## Nb7Mo2 (space group No. 71)
r2SCAN results
density: 8.92 g/cm³
energy above competing phases: 6 meV/atom
cohesive energy: 6.29 eV/atom
states at Fermi level: 1.11 per eV per atom

## Y3Si2 (space group No. 127)
r2SCAN results
density: 4.50 g/cm³
energy above competing phases: 30 meV/atom
cohesive energy: 5.13 eV/atom
states at Fermi level: 0.50 per eV per atom

## Na2HgPb (space group No. 63)
r2SCAN+rVV10 results
density: 6.76 g/cm³
energy above competing phases: 23 meV/atom
cohesive energy: 1.75 eV/atom
states at Fermi level: 0.24 per eV per atom

## sphalerite (zinc monosulfide)
r2SCAN results
density: 4.13 g/cm³
energy above competing phases: -601 meV/atom
cohesive energy: 3.18 eV/atom
experimental value: density 4.1 g/cm³ (β (cubic), theoretical density), cohesive energy 3.17 eV per atom (β, 298 K)

## Sr4Se3 (space group Pm-3m)
r2SCAN results
density: 3.98 g/cm³
energy above competing phases: 65 meV/atom
cohesive energy: 4.08 eV/atom

## La3In5O12 (space group No. 230)
r2SCAN+rVV10 results
density: 6.64 g/cm³
energy above competing phases: 58 meV/atom
cohesive energy: 5.57 eV/atom

## Y3AuAl3 (space group No. 12)
r2SCAN results
density: 5.51 g/cm³
cohesive energy: 4.44 eV/atom

## Ba2Mg2CuP3 (space group No. 194)
r2SCAN+rVV10 results
density: 4.12 g/cm³
energy above competing phases: 8 meV/atom
cohesive energy: 3.89 eV/atom

## Pr3Pt3Sb4 (space group No. 220)
r2SCAN results
density: 9.96 g/cm³
energy above competing phases: 38 meV/atom
states at Fermi level: 0.70 per eV per atom

## SrZnSbF (space group No. 129)
r2SCAN results
density: 5.58 g/cm³
energy above competing phases: -9 meV/atom
cohesive energy: 3.65 eV/atom

## Ta2Cr2C3 (space group C2/m)
r2SCAN results
density: 10.76 g/cm³
energy above competing phases: -1 meV/atom
cohesive energy: 6.93 eV/atom
states at Fermi level: 0.35 per eV per atom

## double perovskite Ca2CoTeO6
r2SCAN+U results
density: 5.11 g/cm³
energy above competing phases: -16 meV/atom

## TaSbO5 (space group No. 9)
r2SCAN+rVV10 results
density: 7.82 g/cm³
energy above competing phases: -18 meV/atom
cohesive energy: 5.96 eV/atom

## chalcopyrite copper aluminum selenide
r2SCAN results
density: 4.77 g/cm³
energy above competing phases: -37 meV/atom
cohesive energy: 3.89 eV/atom
experimental value: density 4.69 g/cm³ (chalcopyrite, 298 K)

## NdCd6 (space group P4/mmm)
r2SCAN results
density: 7.89 g/cm³
energy above competing phases: 57 meV/atom
states at Fermi level: 0.58 per eV per atom

## Ti4WC5 (space group No. 12)
r2SCAN results
density: 7.14 g/cm³
energy above competing phases: 15 meV/atom
cohesive energy: 7.31 eV/atom
states at Fermi level: 0.25 per eV per atom

## AgZn2GaS4 (space group No. 31)
r2SCAN results
density: 4.41 g/cm³
energy above competing phases: 8 meV/atom
cohesive energy: 3.36 eV/atom

## monocalcium silicate (CaSiO3) (space group No. 74)
r2SCAN results
density: 4.24 g/cm³
energy above competing phases: 194 meV/atom
cohesive energy: 6.14 eV/atom
experimental value: CaSiO3 (wollastonite, P-1): density 2.909 g/cm³ (at STP)

## BaGa3Sn (space group No. 107)
r2SCAN+rVV10 results
density: 6.30 g/cm³
energy above competing phases: 13 meV/atom
cohesive energy: 3.45 eV/atom
states at Fermi level: 0.23 per eV per atom

## rubidium tellurite (Rb2TeO3) (space group No. 12)
r2SCAN results
density: 4.10 g/cm³
energy above competing phases: 11 meV/atom
cohesive energy: 3.65 eV/atom

## NaAg2AsSe4 (space group No. 121)
r2SCAN+rVV10 results
density: 4.94 g/cm³
energy above competing phases: 56 meV/atom
cohesive energy: 2.98 eV/atom

## Sc3Zr2In3 (space group No. 71)
r2SCAN results
density: 6.09 g/cm³
energy above competing phases: 21 meV/atom
cohesive energy: 4.26 eV/atom
states at Fermi level: 0.65 per eV per atom

## CuAs (space group No. 194)
r2SCAN results
density: 7.28 g/cm³
energy above competing phases: 62 meV/atom
cohesive energy: 3.33 eV/atom
states at Fermi level: 0.42 per eV per atom

## BaZn2Si2O7 (space group Cmcm)
r2SCAN results
density: 4.31 g/cm³
energy above competing phases: -3 meV/atom
cohesive energy: 5.53 eV/atom